At the r²SCAN+SOC level, Au3 Ca2 Sr1 (P4/mmm) shows a DOS near EF (about ±0.2 eV) of 0.612 states/eV per atom. At the HSE06 level, the Co2 Ga5 Sr1 (100) surface (Immm) (film thickness 9.9 Å) (remark: doubtful: it includes the strain energy of another functional's geometry) shows a specific surface energy of 1.26 J m-2. At the rev-vdW-DF2 level, a 2D sheet of S1 Se5 Zr3 (P31m) (2-layer) shows a calculated Eg of 0.42 eV. At the r2SCAN level, Hf_Zr in Ni1 Si4 Ti2 Zr1 (Pm) (1 of 4 replaced) shows a lattice constant a of 5.092 Å, a b-axis length of 3.687 Å, a c-axis lattice parameter of 6.308 Å, an average bond length at the dopant site (14 nearest neighbors) of 2.988 Å and a relative change in mean atomic volume of -0.310 %. According to HSE06, Vac_O⁰ (next to 1 Al, 2 Ga and 1 Mg) in Al2 Ga2 Mg1 O8 Zn1 (Imm2) (28-atom supercell, referenced to the pure elements) has a formation enthalpy of 5.93 eV. According to PBEsol, the Co1 O3 Rb2 (001) surface (Cmce) (film thickness 13.0 Å) (remark: not the ground state) has a specific surface energy of 0.24 J m-2. According to TPSS, Ge5 Si1 Zr6 (C2) has a DOS near EF (about ±0.4 eV) of 0.370 states/eV per atom. At the HSE12 level, Cu2HgGeS2Se2 (Fmm2) shows a calculated Eg of 1.17 eV. At the HSE06 level, Mg1 O5 Zn4 (Immm) shows a lattice constant a of 3.015 Å, a b-axis length of 4.258 Å and a c-axis lattice parameter of 15.06 Å. At the HSE06 level, the (001) surface of BaCrO4 (Cmcm) (11.9 Å film) shows an IP of 7.90 eV. At the r²SCAN-L level, Au_Zn in Pd4 Si3 Y2 Zn1 (P-4m2) (1 of 4 replaced) (remark: doubtful: it includes the strain energy of another functional's geometry) shows a ΔE_sub of 0.77 eV. At the MACE-MPA-0 (machine-learned potential) level, Vac_S⁰ (site 5 of 7) in Mo4 S7 Se1 (P3m1) (36-atom supercell, referenced to the pure elements) (remark: doubtful: it includes the strain energy of another functional's geometry) shows a formation enthalpy of 2.35 eV.